{"formula": "interstitial O at the asymmetric 52.2° grain boundary (3 -4 0)/(2 -11 10) (Σ75) in fcc Ir", "case": "site ranked 1 of 132 from the most stable by a learned potential, 0.9 solute atoms per nm²", "xc": "RPBE", "remark": "not checked against measurements", "solute segregation energy with respect to the most stable solute site in bulk Ir (negative for attraction) [eV]": -1.92}
{"formula": "am-Al2O3 with a surface OH concentration of 7.2 per nm²", "case": "N atom (bonded to 2 C and Al; one of 2 alike) of intact adsorbed Al(NMe2)3, at a coverage of 0.90/nm²", "xc": "r2SCAN on r2SCAN+rVV10 geometries", "remark": "one small patch, and a learned potential made the glass; the surface is metastable, as it has a lower form; at best metastable, as a reacted form is lower; a bond of the surface opens", "ground-state q_Bader(N) [e]": -1.49, "QTAIM charge of N in the presence of the core hole, including the hole's charge [e]": -1.30, "ΔN_Bader of the adsorbate (core-hole state minus ground state, overestimates charge transfer)": 0.09, "spread of the N 1s initial-state shifts across like atoms (highest minus lowest) [eV]": 0.34}
{"formula": "O vacancy with 2 La in place of Hf and Zr beside it near the interface of orthorhombic Hf0.5Zr0.5O2(100) on amorphous SiO2", "case": "in orthorhombic Hf0.5Zr0.5O2, 0.3 Å from interface 1", "xc": "HSE06", "remark": "one site in one model; shallow levels aren't counted", "equilibrium defect charge state for E_F at the orthorhombic Hf0.5Zr0.5O2 VBM [e]": 0.00, "stable charge state with the Fermi level at the CBM of orthorhombic Hf0.5Zr0.5O2 [e]": -2}
{"formula": "orthorhombic PtSi (platinum monosilicide)", "sg": "Pnma", "case": "C_{i} defect", "xc": "PBEsol", "remark": "the crystal distorts easily, so it may depend on the cell; a host atom left its site as it relaxed; may depend on the cell's size", "ΔV_rel, 192-site supercell [Å³]": 12.1, "shortest defect–Si distance [angstrom]": 1.80, "Bader net charge of the carbon atom forming the defect [e]": -2.18}
{"formula": "AlMe3 adsorbed on α-quartz SiO2(0001) with 9.7 geminal silanols per nm²", "case": "coverage 0.70 per nm², intact", "xc": "ωB97M-V//r2SCAN+rVV10", "remark": "the same calculation in r2SCAN+rVV10 missed its lab check; counts from the monomer, though the vapour can be largely dimers", "adsorption energy E_ads (negative = exothermic) [eV]": -0.99}
{"formula": "a Ge dangling bond (backed by three Si) near the interface of SiO2 on relaxed Si0.75Ge0.25(001)", "case": "0.5 Å into the Si0.75Ge0.25 from interface 2, total charge +1, reaction: Ge-H + H in a bond of the channel → bare Ge + H2", "xc": "r2SCAN + transition-state theory with a kT/h prefactor", "remark": "one path at one site in one model; the reactants have a lower arrangement; the same calculation in HSE06 missed its lab check", "log10(k_forward [s⁻¹]), ZPE included, at 125 °C": 2.6, "log10(k_forward [s⁻¹]), ZPE included, at 400 °C": 7.0}
{"formula": "amorphous InGaZnO_x (In/Ga/Zn molar ratio 1/2/1)", "case": "In atom (bonded to 5 O and 1 H; to 5 O without the defect; 1.98 Å from the defect) at interstitial H (charge -1; as H on metal; nearest metals Zn at 1.7 Å, In at 2.0 Å, In at 2.6 Å, Zn at 3.0 Å and Ga at 3.1 Å)", "xc": "LAK on r2SCAN geometries", "remark": "such values missed their lab check, which had only other elements; a learned potential made the glass; usually not the lowest form at this charge; the sign means little, as η is near 1", "¹¹⁵In quadrupole coupling C_Q (eQV_zz/h) [MHz]": -142}
{"formula": "aqueous conversion of [Y(NH3)(OH)(H2O)6]²⁺ (dodecahedral, singlet) to [Y(NH3)(OH)(H2O)4]²⁺ (octahedral, singlet)", "case": "atom balance closed with H2O(liq)", "xc": "PBE0-D3(BJ)/SMD//B3LYP-D4 with no outer waters", "remark": "not checked against measurements", "standard Gibbs free energy change at 25 °C [kJ/mol]": -3.3}
{"formula": "amorphous InGaZnO_x (In/Ga/Zn molar ratio 3/2/1)", "case": "Ga atom (neighbours O at 1.77, 1.85, 1.87 and 1.89 Å; nearest metal Zn at 2.78 Å; 3.78 Å from the defect) at interstitial H (charge +1; as a hydroxyl; nearest metals In at 2.4 Å, In at 2.6 Å, Ga at 2.6 Å, Ga at 2.6 Å and Zn at 2.7 Å)", "xc": "r2SCAN", "remark": "not checked against measurements; a learned potential made the glass; without the cell's charged background, about 0.2 eV higher per unit of positive charge; with the core hole its sign may differ", "Ga 1s BE shift (initial state only) vs. mean Ga BE of the defect-free film [eV]": 0.29, "initial-state Ga 1s core-level shift (CLS) from the same atom's binding energy in the pristine structure [eV]": 0.49}
{"formula": "bare Ru(0001)", "case": "reaction Ru(EtCp)2 → C14H17Ru* + H* (by C-H scission; Ru(EtCp)2 = bis(ethylcyclopentadienyl)ruthenium) at a full inhibitor layer of butylamine (bound by BuNH2 → C4H10N* + ½ H2; 2.5 per nm²), less one molecule per cell,, 1.57 nm² cell", "xc": "r2SCAN+rVV10", "remark": "not checked against measurements; a higher saddle may lie on the way; an unconfirmed saddle; the inhibitors move aside, over an unknown barrier", "energy of the transition state with respect to the separated reactants [eV]": -1.33, "energy barrier with respect to the adsorbed state [eV]": 0.24, "transition-state destabilization by the inhibitor (positive if raised), inhibited minus uninhibited surface at their respective best sites [eV]": 0.96}
{"formula": "hexagonal GaN (gallium mononitride)", "sg": "P6_3mc", "case": "WZ phase, relaxed shear along [1-100] on (0001), constant P = −2 GPa, τ and γ referenced to the hydrostatic state", "xc": "r2SCAN", "shear-induced dilatation at 35.9% shear strain [%]": -3.0}
{"formula": "β-Si3N4(0001) with 6.0 Cl and 6.0 NH per nm²", "case": "recoil ejection of Cl from the surface, Cl knocked outward at 0° to the surface normal, no atom higher, 1 Cl-Si bond to the substrate, 1.50 nm² supercell at 0 K", "xc": "r2SCAN", "remark": "not checked against measurements", "energy to remove a neutral Cl atom to infinity without relaxation [eV]": 4.84}
{"formula": "gas-phase dissociative electron attachment e⁻ + SeH(vinyl) → Se(vinyl)⁻ + H", "xc": "PBE0-D3(BJ)//ωB97X-D3(BJ)", "remark": "not checked against measurements", "thermodynamic threshold (T = 0 K) [eV]": 1.00}
{"formula": "missing O atom with 2 H atoms added, near the boundary of amorphous HfO2 on amorphous In2O3", "case": "2.4 Å from interface 1 on the amorphous In2O3 side", "xc": "r2SCAN", "remark": "one site in one model; one charge is only metastable; the glass itself may hold the carrier; the passivant doesn't stay bonded at the defect; a nearby site is lower; a lower state of another sort isn't counted; the same calculation in HSE06 missed its lab check", "(+4/+2) charge transition level above the a-In2O3 VBM [eV]": 1.43}
{"formula": "clean NiAl(110) surface after uptake of 8.7 N atoms/nm²", "case": "periodic surface cell, 0.92 nm² in area", "xc": "r2SCAN+rVV10", "remark": "a rebuilt layer, which a real surface needn't reach; r2SCAN+rVV10's magnetism here may be an artefact; this coverage is unstable against its neighbours, or a lower structure was missed", "initial-state mean Bader charge of the surface aluminum atoms that go on to bond 2 added N [e]": 1.51, "post-modification mean Bader charge of surface Al bound to 2 added N [e]": 2.19, "initial mean bond distance to back-bonded Ni neighbors, intact bonds, for surface Al that takes up 2 added N [angstrom]": 2.510, "d_bb(Al–Ni), mean over intact back bonds, after modification, surface Al bonded to 2 added N [angstrom]": 2.641}
{"formula": "In-Zn-O in the amorphous phase (In:Zn at. ratio 1:1)", "case": "Zn atom (bonded to 4 O; 3.43 Å from the defect) at an O vacancy (charge 0; the missing O was bonded to 2 In and 2 Zn; nearest metals Zn at 1.6 Å, In at 2.0 Å, Zn at 2.1 Å, In at 2.3 Å and Zn at 3.4 Å)", "xc": "LAK on r2SCAN geometries", "remark": "such values missed their lab check; a learned potential made the glass; it may ionize in a larger cell", "⁶⁷Zn quadrupolar coupling constant C_Q [MHz]": 22.7}